hcp Y, -1.2% biaxial strain in the (0001) plane | r²SCAN | min. optical phonon freq. at Γ (imag. as negative) 83.41 cm-1
TiNiSi2 (P4/mmm), +1.5% biaxial strain in the (001) plane | PET-OMat-S (machine-learned potential) | min. optical phonon freq. at Γ (imag. as negative) 82.56 cm-1
NbAlBa₂Se₆ (P4/mmm, tetragonal) | PET-OMat-S (machine-learned potential) | K0 55 GPa
GaSb (Pa-3, cubic), at 2 GPa | SCAN | calculated energy gap 0.00 eV; vs lab value: GaSb (sphalerite, F-43m) at ambient pressure: band gap = 0.72 eV